bare W(110) surface relative to amorphous SiO2 with 4.1 OH nm⁻², initial uptake of MoOCl4 after the inhibitor bis(dimethylamino)dimethylsilane (100 Pa; a full layer wherever it stays), under 10 Pa of precursor by transition-state theory on r²SCAN+rVV10 (no better than guessing on published processes) (remark: this method missed its lab check on sticking probabilities; first steps on ideal surfaces, not a film's selectivity; one patch of a glass that a learned potential made; the slab has a lower form; this approach missed its lab check on selectivity; uptake on W(110) is rough) => log10[uptake rate on W(110) / uptake rate on SiO2] at 250 °C 7.6